amorphous Al2O3 with 7.2 OH per nm², reaction O-H* + SiHCl3 → O-SiHCl2* + HCl, 1.11 nm² cell by ωB97M-V//r2SCAN+rVV10 (remark: r2SCAN+rVV10 missed its lab check on barriers; a lower path may exist; an adduct forms first, over the path's highest saddle; one patch of a glass that a learned potential made; other bonds change too; the slab has a lower form) → transition-state energy (relative to the separated reactants, after an earlier step) -0.97 eV
bare tungsten(110), reaction [C2H5S]* + HfCl4 → Cl* + [C2H5S]HfCl3* at a full inhibitor layer of diethyl sulfide (bound by Et2S → C2H5S* + C2H5*; 2.7 per nm²), 1.48 nm² supercell by r2SCAN+rVV10 (remark: not checked against measurements; the top may be a constrained point on the way into the layer) → transition-state energy referenced to the reactants at infinite separation -0.40 eV
bare TiN(100), reaction Ru(tmm)(CO)3 → Ru(tmm)(CO)2* + CO* (Ru(tmm)(CO)3 = tricarbonyl(trimethylenemethane)ruthenium) at a full inhibitor layer of isopropanol (bound by iPrOH → C3H7O* + ½ H2; 5.0 per nm²), less one molecule per cell,, 1.78 nm² cell by r2SCAN+rVV10 (remark: not checked against measurements; from a constrained structure, not a true saddle; the top may be a constrained point on the way into the layer) → transition-state energy referenced to the reactants at infinite separation 0.65 eV, E_TS(inhibited) − E_TS(uninhibited), each at its best site 1.42 eV
native oxide of molybdenum, modeled as amorphous MoO3 with 4.1 OH per nm², reaction O-[C5H5N]* + MoO2Cl2 → O-MoOCl2(O[C5H5N])* at a full inhibitor layer of pyridine (bound by pyridine → C5H4N* + H*; 2.0 per nm²), less one molecule per cell,, 1.46 nm² supercell by optB88-vdW//r2SCAN+rVV10 (remark: not checked against measurements; a lower path may exist; a structure isn't fully relaxed; from a constrained structure, not a true saddle; its electronic state is in doubt; one patch of a glass that a learned potential made) → transition-state energy referenced to the reactants at infinite separation 1.23 eV, transition-state energy relative to the adsorbed state 2.41 eV
bare Mo(110), reaction Mo(CO)6 → Mo(CO)5* + CO* at a full inhibitor layer of (dimethylamino)dimethyl(octyl)silane (bound by SiMe2(nOct)(NMe2) → SiC12H28N* + ½ H2; 2.6 per nm²), 1.54 nm² cell by r2SCAN+rVV10 (remark: not checked against measurements; other bonds change too; the inhibitors move aside, over an unknown barrier; the top may be a constrained point on the way into the layer) → transition-state energy referenced to the reactants at infinite separation 2.58 eV, E_TS(inhibited) − E_TS(uninhibited), each at its best site 7.90 eV
Si0.5Ge0.5(100), with OH on each dimer's Si and H on its Ge, on alternate sides of the row, reaction Ge-H* + Ru(EtCp)2 → Ge-Ru(EtCp)* + EtCpH (Ru(EtCp)2 = bis(ethylcyclopentadienyl)ruthenium) at a full inhibitor layer of (dimethylamino)trimethylsilane (bound by SiMe3(NMe2) + H* → SiC3H9* + C2H7N; 3.3 per nm²), less one molecule per cell,, 1.22 nm² cell by optB88-vdW//r2SCAN+rVV10 (remark: not checked against measurements; a higher saddle may lie on the way; from a constrained structure, not a true saddle; one random arrangement of the alloy) → transition-state energy referenced to the reactants at infinite separation 2.37 eV, transition-state energy relative to the adsorbed state 3.60 eV, E_TS(inhibited) − E_TS(uninhibited), each at its best site 1.65 eV
a-HfO2 at 6.7 OH nm⁻² with surface-bound O-Ru(EtCp)* from the Ru(EtCp)(dmpd) + O-H* ligand-exchange step with Hdmpd elimination, reaction Ru(EtCp)* + H2 → RuH(EtCp)* + H* (with that H on an atom that held the fragment), 1.19 nm² supercell by ωB97M-V//r2SCAN+rVV10 (remark: not checked against measurements; an approximate top, which may be no true saddle; one patch of a glass that a learned potential made; the reference surface relaxed to a lower form) → transition-state energy referenced to the reactants at infinite separation 0.53 eV
hydroxylated (0001) surface of hexagonal La2O3 with 10.0 OH groups per nm², reaction MoO2Cl2 → MoO2Cl* + Cl* at a full inhibitor layer of butanethiol (bound by BuSH + OH* → C4H9S* + H2O; 5.8 per nm²), 1.20 nm² supercell by optB88-vdW//r2SCAN+rVV10 (remark: not checked against measurements; from a constrained structure, not a true saddle; the slab has a lower form; the surface has many forms, and lower ones may exist) → transition-state energy referenced to the reactants at infinite separation 1.25 eV, transition-state energy relative to the adsorbed state 1.63 eV, E_TS(inhibited) − E_TS(uninhibited), each at its best site 4.08 eV
bare copper(111), reaction C4H11O3Si* + H2 → Si(nBu)(OH)3 + H* at a full inhibitor layer of butyltrihydroxysilane (bound by Si(nBu)(OH)3 → SiC4H11O3* + ½ H2; 5.4 per nm²), 1.48 nm² supercell by optB88-vdW//r2SCAN+rVV10 (remark: r2SCAN+rVV10 missed its lab check on layers' densities and losses; the reference surface relaxed to a lower form; the saddle may be that of another motion; the top comes before the co-reactant splits) → transition-state energy referenced to the reactants at infinite separation 1.24 eV, largest local barrier along the path, from an on-path minimum 1.10 eV
bare ruthenium(10-10), reaction [C5H14NSi]* + Hf(NMe2)4 → NMe2* + [C5H14NSi]Hf(NMe2)3* (Hf(NMe2)4 = tetrakis(dimethylamido)hafnium) at a full inhibitor layer of (dimethylamino)trimethylsilane (bound by SiMe3(NMe2) → SiC5H14N* + ½ H2; 2.2 per nm²), 0.92 nm² supercell by optB88-vdW//r2SCAN+rVV10 (remark: not checked against measurements; a structure isn't fully relaxed; from a constrained structure, not a true saddle; its electronic state is in doubt; r2SCAN+rVV10's magnetism here may be an artefact) → transition-state energy referenced to the reactants at infinite separation 2.07 eV
hydroxylated monoclinic ZrO2(-111), with 4.5 bridging OH per nm², carrying the product of O-H* + Mo(NMe2)4 → O-Mo(NMe2)3* + HNMe2, reaction Mo(NMe2)3* + H2 → MoH(NMe2)2* + HNMe2 (with further changes of bonds), 1.33 nm² cell by rev-vdW-DF2//r2SCAN+rVV10 (remark: not checked against measurements; a barrierless path may exist; the precursor's own reaction is doubtful) → transition-state energy referenced to the reactants at infinite separation 0.79 eV
amorphous SiO2 with 4.1 OH per nm², reaction O-H* + MoCl5 → O-MoCl4* + HCl at a full inhibitor layer of (dimethylamino)dimethyl(octyl)silane (bound by SiMe2(nOct)(NMe2) + H* → SiC10H23* + C2H7N; 2.8 per nm²), less one molecule per cell,, 1.45 nm² cell by HSE06-D3(BJ)//r2SCAN+rVV10 (remark: not checked against measurements; one patch of a glass that a learned potential made; the reference layer relaxed to a lower form; the slab has a lower form) → transition-state energy referenced to the reactants at infinite separation -0.11 eV, transition-state energy relative to the adsorbed state 0.65 eV, E_TS(inhibited) − E_TS(uninhibited), each at its best site 0.40 eV, final-state energy with products adsorbed, relative to reactants at infinite separation -0.14 eV, reaction energy from the separated reactants to the separated products -0.30 eV